Simulation summary

ZrSc2Pt3Pd3In3 in Imm2, -1% biaxial strain in the (100) plane by HISS => density of states within about 0.4 eV of the Fermi level 0.376 states/eV per atom, energy relative to the unstrained cell 2.707 meV/atom, mean in-plane stress, positive in tension -2.569 GPa
PdNi2ZnCd2 in I4mm by PBEsol => density of states within about 0.4 eV of the Fermi level 0.403 states/eV per atom, shear modulus (Hill average) 42.43 GPa, Young's modulus (Hill average) 116.0 GPa, highest zone-centre vibration of the computed cell 227.9 cm⁻¹, energy of mixing from PdNi2Zn3 and PdNi2Cd3 in the P4/mmm structure 29.34 meV/atom, Poisson's ratio (Hill average) 0.367
CsCl-type CoAl by LDA (remark: doubtful) => density of states within about 0.4 eV of the Fermi level 0.497 states/eV per atom
Ag-Y-Al-In compound Ag3Y6Al2In in Immm by r²SCAN => density of states within about 0.4 eV of the Fermi level 0.633 states/eV per atom
ZnPdPtSi2 in C2 by r²SCAN => density of states within about 0.4 eV of the Fermi level 0.278 states/eV per atom, highest zone-centre vibration of the computed cell 403.5 cm⁻¹, energy of mixing from ZnPt2Si2 and ZnPd2Si2 in the C2/m structure -6.716 meV/atom
palladium gallium telluride (PdGaTe4) in P-1 by PBEsol => density of states within about 0.4 eV of the Fermi level 0.479 states/eV per atom, highest zone-centre vibration of the computed cell 179.7 cm⁻¹
Hf2TeSe3 in Cm by rVV10 => density of states within about 0.4 eV of the Fermi level 0.159 states/eV per atom, energy of mixing from HfSe2 and HfTe2 in the P-3m1 structure 7.272 meV/atom
trigonal barium disilicide by TM => density of states within about 0.4 eV of the Fermi level 0.377 states/eV per atom
Sc-Pt-Ni-Zn compound ScPtNiZn in F222 by r²SCAN => density of states within about 0.4 eV of the Fermi level 0.400 states/eV per atom
Zr-Ta-Ir-Rh compound Zr6Ta3Ir2Rh in Cmmm, +0.75% biaxial strain parallel to (100) by LDA => density of states within about 0.4 eV of the Fermi level 0.903 states/eV per atom
Al2Ga4BSb7 in R3m by PBEsol => density of states within about 0.4 eV of the Fermi level 0.060 states/eV per atom, shear modulus (Hill average) 31.87 GPa, Young's modulus (Hill average) 80.41 GPa, elastic constant C11 100.3 GPa, elastic constant C12 34.90 GPa, elastic constant C13 29.49 GPa
ZnCu2GeTe3Se in P1 by PBEsol => density of states within about 0.4 eV of the Fermi level 0.140 states/eV per atom, highest zone-centre vibration of the computed cell 225.1 cm⁻¹, energy of mixing from Cu2ZnGeTe4 and Cu2ZnGeSe4 in the I-4 structure 9.213 meV/atom
Hf-Nb-Ru-Zn compound HfNb3Ru2Zn2 in I4mm by r²SCAN => density of states within about 0.4 eV of the Fermi level 0.737 states/eV per atom, highest zone-centre vibration of the computed cell 223.0 cm⁻¹
Zr2SSe2Te in Pm by r2SCAN+rVV10 => density of states within about 0.4 eV of the Fermi level 0.098 states/eV per atom
Zr-Zn-Al-In compound Zr2Zn2AlIn3 in Fmmm by HSE06 => density of states within about 0.4 eV of the Fermi level 0.220 states/eV per atom, shear modulus (Hill average) 63.65 GPa, Young's modulus (Hill average) 156.8 GPa, highest zone-centre vibration of the computed cell 278.4 cm⁻¹, energy of mixing from ZrZnAl2 and ZrZnIn2 in the P4/mmm structure 22.70 meV/atom, Poisson's ratio (Hill average) 0.232
Ni-Cu-Al compound Ni2Cu3Al2 in C2/m by PBEsol => density of states within about 0.4 eV of the Fermi level 0.417 states/eV per atom, shear modulus (Hill average) 62.49 GPa, Young's modulus (Hill average) 166.7 GPa, highest zone-centre vibration of the computed cell 377.1 cm⁻¹, Poisson's ratio (Hill average) 0.334, longitudinal speed of sound in a polycrystal 5.827 km/s
Zr-Ti-Zn-In compound ZrTi2ZnIn2 in I4/mmm by PBEsol => density of states within about 0.4 eV of the Fermi level 0.871 states/eV per atom, shear modulus (Hill average) 53.99 GPa, Young's modulus (Hill average) 139.3 GPa, highest zone-centre vibration of the computed cell 255.3 cm⁻¹, energy of mixing from Zr3ZnIn2 and Ti3ZnIn2 in the P4/mmm structure 8.754 meV/atom, Poisson's ratio (Hill average) 0.290
In6Sb3Te2Se in C2/m by LDA+SOC => density of states within about 0.4 eV of the Fermi level 0.378 states/eV per atom
InGeSb in P213 by optB88-vdW => density of states within about 0.4 eV of the Fermi level 0.588 states/eV per atom
Sc-Pd-Zn compound ScPd2Zn3 in P4mm by vdW-DF-C09 => density of states within about 0.4 eV of the Fermi level 0.445 states/eV per atom
iron nickel antimonide (FeNiSb) in P-62m by PBEsol+SOC (remark: not the ground state) => density of states within about 0.4 eV of the Fermi level 0.967 states/eV per atom, largest spin moment on one atom 2.392 μB, largest orbital moment on one atom, in size 0.104 μB
VWSe3Te in P3m1 by r2SCAN+rVV10 => density of states within about 0.4 eV of the Fermi level 0.233 states/eV per atom, spin polarisation near the Fermi level -14.08 %, largest spin moment on one atom 1.163 μB
YAg2Ga2 in Fmmm by BEEF-vdW => density of states within about 0.4 eV of the Fermi level 0.561 states/eV per atom
TaSi5C4Ge2 in P3m1 by HSE06 => density of states within about 0.4 eV of the Fermi level 0.231 states/eV per atom